Computed values

According to r2SCAN+rVV10 on rescaled rev-vdW-DF2 geometries, Hf_Ti in the outermost atomic layer of Ti(0001) (remark: the same calculation in rev-vdW-DF2 missed its lab check on pure metals; magnetic, but relaxed without spin) has a substitution energy (Hf taken from solid Hf, Ti returned to solid Ti) of -0.01 eV. At the hybrid DFT (HSE06) level, F on O's site in monoclinic ZrO2 (space group P21/c) (charge 0, spin 1/2, on the O site with 3 Zr at a mean 2.09 Å, about C1 symmetry, nucleus: Zr with 7 O at 2.06 to 2.29 Å, 5.73 Å from the atom with the most spin) (remark: hardly checked against measurements for such a metal; much of the isotropic part may be the PAW potential's error; the isotropic part is numerically unsure by about 3 MHz; the orbital term is left out, and may be large; the isotropic part lacks core polarization) shows a principal ⁹¹Zr hyperfine value (smallest in size) of -5.95 MHz, a principal ⁹¹Zr hyperfine value (middle in size) of -7.05 MHz and a principal ⁹¹Zr hyperfine value (largest in size) of -7.46 MHz. According to rev-vdW-DF2, Co(Me-amd)2 adsorbed on Co/Si-terminated CoSi(100) (Me-amd: N,N'-dimethylacetamidinate) has a shortest bond from adsorbate Co to surface Si of 2.21 Å, a shortest bond from adsorbate Co to surface Co of 2.49 Å, a shortest bond from adsorbate N to surface Co of 1.96 Å, a shortest bond from adsorbate N to surface Si of 1.87 Å, a longest Co-N bond length within the adsorbate of 2.18 Å and a longest C-N bond length within the adsorbate of 1.48 Å. At the r2SCAN on HSE06 geometries level, the point defect O_{i} in ordered Hf0.5Zr0.5O2 (space group Pc) (polar orthorhombic phase, Hf and Zr in alternate (001) planes, charge -1, spin 1/2, about C1 symmetry, nucleus: Hf with 8 O at 2.05 to 2.33 Å, 4.32 Å from the atom with the most spin) (remark: this charge is never the stable one; the isotropic part lacks core polarization) shows an isotropic ¹⁷⁷Hf hyperfine coupling a of 8.24 MHz and an axial ¹⁷⁷Hf hyperfine coupling b (A∥ = a + 2b) of 3.76 MHz. According to r2SCAN + one-dimensional multiphonon theory with HSE06 coupling, the point defect P_{O} in monoclinic hafnia (on the O site with 3 Hf neighbours at a mean 2.08 Å, net spin 0 μB at charge +1 and 1 μB at charge 0) (remark: it has rearranged away from the named sites; a lower electronic state was found; one charge is never the lowest (negative U); the carrier changes its orbital on the way; from an extrapolated curve; near or past the s-wave limit, so it only shows fast capture; such values missed their lab check badly, and real capture can be far faster) has a direct multiphonon capture cross-section at 300 K (electron capture at charge +1) of 2.2e-13 cm². According to HSE06 ΔSCF, an O atom (bonded to 1 Si at 1.61 Å and 3 Y at 2.33 to 2.79 Å; at the interface) in a stack of a-Y2O3-coated a-SiO2 (remark: atoms' shifts narrowly missed their lab check; one small model of the interface) has a core-level O 1s binding-energy shift (relative to the mean line inside the amorphous Y2O3) of 2.29 eV. According to r2SCAN+rVV10, SrTiO3 perovskite ((001) film clamped to the lattice of BaSnO3, space group Ima2) (remark: not checked against measurements) has a strain energy relative to the stress-free cell of 224.4 meV per formula unit, a mean in-plane stress (positive if tensile) of 8.5 GPa and an imposed biaxial strain (positive if tensile) of 5.74 %. According to ωB97X-D3(BJ), gaseous GaBr3(SMe2)⁻ (doublet, in loosely held pieces, anion of: tribromo(dimethyl sulfide)gallium) has a shortest Ga-Br distance of 2.392 Å and a Ga-S distance of 5.326 Å.